S replacing Ni at the Σ5 (210) symmetric tilt boundary about [001] in fluorite-structured NiSi2, solute replacing Ni at 0.7 Å from the GB plane, coverage of 1 atom per 1.30 nm² / r2SCAN meta-GGA (remark: not checked against measurements; the solute relaxes over 1 Å off that site) / impurity segregation energy with respect to a substitutional lattice site in bulk NiSi2 (negative if bound) -1.73 eV